Computed values

Calculations on InGa5N3As3 in Pmm2 with DFT-PBEsol yield a transverse speed of sound in a polycrystal of 3.018 km/s and an elastic Debye temperature of 388.2 K.

With DFT-PBEsol, we obtain for HfCo4Ge3 in I4/mmm a transverse speed of sound in a polycrystal of 2.333 km/s and an elastic Debye temperature of 337.3 K.

With DFT-PBEsol, we obtain for ordered In0.8Al0.2P0.6As0.4 in No. 119 a transverse speed of sound in a polycrystal of 2.604 km/s and an elastic Debye temperature of 294.1 K.

Calculations on MnCo2Mg3 in No. 123 (in the MnCo2Tl3 lattice) with hybrid DFT (HSE06) yield a transverse speed of sound in a polycrystal of 2.535 km/s and an elastic Debye temperature of 299.6 K.